Simulation summary

DFT-PBEsol run on ZnV2O4 (space group I4_1/amd, #141), Ga_{V} defect, 1/8 substitution finished: unit cell dimension a = 5.858 Å, lattice parameter c = 8.330 Å, ⟨dNN⟩ (dopant site, 6-fold coordination) = 1.990 Å, relative change in mean atomic volume = 0.034 %